r2SCAN molecular dynamics run on adsorbate-free rutile SnO2(110), recoil ejection of Sn from the surface, kick along the outward normal to the Sn atom, which has 5 Sn-O bonds to the surface and lies 1.59 Å below the highest atom, 1.29 nm² cell at 0 K, one trajectory after a recoil of 16.08 eV finished: peak magnitude of the restoring force acting on the Sn recoil = 4.32 eV/Å, displacement of Sn along the outward surface normal at the maximum restoring force = 0.69 Å, angle between the flight direction and the surface normal as the Sn comes clear = 0 °, E_kin,∥(Sn) on clearing the surface = 0.00 eV, instantaneous kinetic energy of the substrate atoms as the Sn breaks clear = 1.09 eV, maximum slab-atom displacement d_max as the Sn clears the surface = 0.93 Å